First-principles data

[r2SCAN+rVV10] SrSb2Te4 in No. 62: density ρ = 5.86 g/cc, E_hull (compound itself excluded from the hull) = 56 meV atom⁻¹, cohesive energy (E_coh) = 3.13 eV atom⁻¹
[r2SCAN+U] montroseite VO(OH): density ρ = 3.96 g/cc, E_hull (compound itself excluded from the hull) = -12 meV atom⁻¹ [measured: density = 4 g/cm³ (montroseite)]